Within HISS, an O vacancy near an interface of the HfO2/SiO2/Si(110) stack (2.5 Å into the amorphous SiO2 from interface 1, the upper (110) face of Si against SiO2, at a site bonded to 2 Si, Fermi level at the VBM of Si, against O2 molecules) (remark: one site in one model; not converged with the cell's size; not checked against measurements) is found to have a ΔE_f, charge state +2 of 4.91 eV and a ΔE_f, charge state +1 of 6.48 eV.
HfO2 (polar orthorhombic, No. 29) doped with Gd and Ta on 12.5% and 12.5% of the cation sites respectively (fully relaxed (zero stress), one Hf24Gd4Ta4O64 SQS realization, single ferroelectric domain, Voigt axes 1 ∥ long lattice vector and 3 ∥ P counted from fluorite) was studied in LDA (remark: not checked against measurements), where its C11 equals 392 GPa, its C22 equals 397 GPa, its C33 equals 366 GPa, its C23 equals 136 GPa, its C13 equals 126 GPa and its C12 equals 164 GPa.
Within PBE0-D3(BJ)//ωB97X-D3(BJ), the reaction Hf(O)H2(g) → HfH2(g) + O(g) (remark: not checked against measurements) is found to have a BDE(0 K) of 7.78 eV.
Within r²SCAN+rVV10//rev-vdW-DF2, CH3C(O)2N(a) → CH3C(O)O(a) + N(a) on the Cu(111) facet (remark: not checked against measurements) is found to have a reaction energy with each species adsorbed separately of -0.82 eV.
Within binary-encounter-Bethe (BEB) theory on Hartree-Fock orbitals with an ωB97M-V threshold, gaseous Mg(NH2)(OiPr) (name: amido(isopropoxo)magnesium) (remark: not checked against measurements) is found to have a total ionisation cross section σ_ion for 70 eV electrons of 14.8 Å², a total ionisation cross section σ_ion for 100 eV electrons of 14.5 Å², a total ionisation cross section σ_ion for 200 eV electrons of 11.6 Å², a total ionisation cross section σ_ion for 500 eV electrons of 6.82 Å² and a total ionisation cross section σ_ion for 1000 eV electrons of 4.14 Å².
the reaction CN* → C* + N* on Rh(111) precovered with 4.0 C per nm² (1.01 nm² cell) was studied in rev-vdW-DF2 (remark: this method missed its lab check on clean surfaces' barriers; the layer rearranges into a higher form than its reference, and a lower one may exist), where its activation energy (E_a) relative to the adsorbed reactant state equals 1.80 eV.
niobium at the (10-12)[1-210] symmetric tilt grain boundary in hcp ruthenium (solute on the most highly compressed Ru site, 0.69 nm² of boundary per solute atom) was studied in r²SCAN (remark: this method missed its lab check), where its solute binding energy relative to a substitutional site in bulk Ru, negative if bound equals 0.06 eV.
Within LAK with a full core hole on r²SCAN geometries, an O atom (neighbours Ga at 1.85 Å (which has 4 O), Zn at 2.01 Å (4 O), Ga at 2.09 Å (5 O), Zn at 2.21 Å (5 O); 3.75 Å from the defect) at an O vacancy (charge 0; the missing O was bonded to 2 In and 1 Zn; nearest metals In at 1.8 Å, In at 1.8 Å, Zn at 2.9 Å, Zn at 3.4 Å and Ga at 3.6 Å) in amorphous InGaZnO4 (remark: such values missed their lab check; a learned potential made the glass) is found to have an O K-edge XAS onset shift vs. the same atom in the defect-free structure of 0.45 eV and a ΔE_centroid (O K-edge XAS, relative to the same atom without the defect) of 0.10 eV.
Within transition-state theory on HSE06-D3(BJ)//r²SCAN+rVV10, the reaction O-H* + Hf(MeCp)2Me2 → O-Hf(MeCp)2Me* + CH4 (Hf(MeCp)2Me2 = dimethylbis(methylcyclopentadienyl)hafnium) at a full inhibitor layer of (dimethylamino)trimethylsilane (bound by SiMe3(NMe2) + H* → SiC3H9* + C2H7N; 2.5 per nm²) on amorphous HfO2 with 6.7 OH per 100 Å² of surface (surface cell area 1.19 nm², p = 10 Pa) (remark: not checked against measurements; a surface atom is drawn up, over an unknown barrier; an unconfirmed saddle; one patch of a glass that a learned potential made; with estimated vibrations) is found to have an activation energy of the reaction from the adsorbed state, from the local Arrhenius slope at 250 °C of 2.42 eV, a log10 of the first-order rate constant for reaction of the adsorbed species, in s⁻¹, at 250 °C of -12.0, a log10 of the backward rate constant (s⁻¹) at 250 °C of -15.9 and a log10 of the reactive sticking probability at 250 °C of -22.9.
an extra Fe atom in amorphous SiO2 (mean over cells' lowest sites) was studied in HSE06 on r²SCAN geometries (remark: not checked against measurements; a learned potential made the glass; inside a band), where its charge-state transition level (3+/2+) referenced to the VBM equals -0.59 eV.
The reaction La(acac)2* + Cl* + Hacac(g) → La(acac)3* + HCl(g) at a top La atom (originally bonded to 8 Cl) on LaCl3(10-10) slab (1.96 nm^2 surface supercell) was studied in rev-vdW-DF2//r²SCAN+rVV10 (remark: not checked against measurements), where its ligand uptake energy (negative = exothermic) equals 0.26 eV.
Within LAK + defect scattering theory, an iron-on-nickel substitution (Fe(Ni)) in nickel monosilicide (NiSi) [Pnma] (remark: not checked against measurements) is found to have an isotropic average of the dilute-limit defect resistivity per at.% of 9.59 μΩ cm per at.%.
dissociative electron ionisation of an isolated GeF2 molecule giving neutral GeF, F⁺ and 2 outgoing electrons was studied in B2GP-PLYP-D3(BJ)//ωB97X-D3(BJ) (remark: not checked against measurements), where its 0 K thermochemical threshold energy equals 23.00 eV.
The reaction Ru(acac)2(CO)2 → Ru(acac)2(CO)* + CO (Ru(acac)2(CO)2 = bis(acetylacetonato)dicarbonylruthenium) on amorphous SiO2 with 4.1 OH per 100 Å² of surface (surface cell area 1.45 nm², p = 10 Pa) was studied in transition-state theory on r²SCAN+rVV10 (remark: this method missed its lab check on sticking probabilities; one patch of a glass that a learned potential made; the slab has a lower form; with estimated vibrations), where its base-10 logarithm of the per-site net rate in s⁻¹ at 150 °C, assuming no competing reactions equals -13.9, its base-10 logarithm of the per-site net rate in s⁻¹ at 250 °C, assuming no competing reactions equals -12.0, its base-10 logarithm of the per-site net rate in s⁻¹ at 350 °C, assuming no competing reactions equals -10.6 and its base-10 logarithm of the per-site net rate in s⁻¹ at 450 °C, assuming no competing reactions equals -9.7.
Within ωB97X-D3(BJ), the reactant complex of the gas-phase silylation TaF5 + SiH2Cl2 → Ta(SiHCl2)F4 + HF (singlet) is found to have a Ta–F distance (bond broken in the reaction) of 1.90 angstrom, a Ta-F Mayer bond order (bond broken by the reaction) of 0.92, a H–Si distance (bond broken in the reaction) of 1.47 angstrom, a H-Si Mayer bond order (bond broken by the reaction) of 0.95, a d(Ta–Si) for the bond formed by the reaction of 3.73 angstrom and a Ta-Si Mayer bond order (bond formed by the reaction) of 0.00.
Within scalar-relativistic r²SCAN, a neutral Li atom interacting with a neutral Re atom in vacuum (state: lowest found, energy reference: free atoms) (remark: not checked against measurements) is found to have an interatomic potential at 0.125 Å of 9390.0 eV, an interatomic potential at 0.15 Å of 6688.5 eV, an interatomic potential at 0.2 Å of 3692.6 eV, an interatomic potential at 0.25 Å of 2241.3 eV, an interatomic potential at 0.3 Å of 1464.0 eV and an interatomic potential at 0.35 Å of 1001.5 eV.